- Fe4Ni5Rh4 (space group P-1, triclinic), neutral V_Ni (next to 5 Fe, 4 Ni and 3 Rh), 26-atom cell, from the pure elements: MACE-MPA-0 (machine-learned potential) formation energy 1.6 eV
- Ba4PtAg2 (space group C2/m), (110) surface, 4.5 Å film: PBEsol work function 2.4 eV